Task: estimate the binary-encounter-Bethe (BEB) theory on Hartree-Fock orbitals with an ωB97M-V threshold result for gaseous BeCl2 (name: beryllium dichloride) (remark: not checked against measurements).
Answer: electron-impact TICS at 200 eV 5.73 Å², electron-impact TICS at 500 eV 3.27 Å² and electron-impact TICS at 1000 eV 1.96 Å²

Task: estimate the binary-encounter-Bethe (BEB) theory on Hartree-Fock orbitals with an ωB97M-V threshold result for gaseous HfF3(OH) (name: trifluoro(hydroxo)hafnium) (remark: not checked against measurements; Hartree-Fock's electronic state may differ from DFT's).
Answer: electron-impact TICS at 200 eV 7.18 Å², electron-impact TICS at 500 eV 4.75 Å² and electron-impact TICS at 1000 eV 3.02 Å²